DFT results

Formula & Space group & Case & Method & Remark & Result \\
\hline
BaPdIn & C2/m & - & r2SCAN+rVV10 & - & mean atomic volume 28.5 Å3/atom \\
(110) Ir$_{2}$PdGa$_{3}$ surface & P4/mmm & film 8.2 angstroms in thickness & r2SCAN+D3(BJ)+SOC & doubtful & average DOS within approximately ±0.2 eV of the Fermi level 0.512 states/eV per atom \\
MnRu$_{2}$As & P4/mmm & - & PBEsol+DMFT & - & largest paramagnetic-state d-shell local moment at long times 3.460 μB; highest instantaneous on-site magnetic moment of the d electrons 3.645 μB \\
Bi$_{5}$SbS$_{4}$Te$_{5}$ & P3m1 & - & DFT (LDA) & - & formation energy -0.28 eV atom⁻¹ \\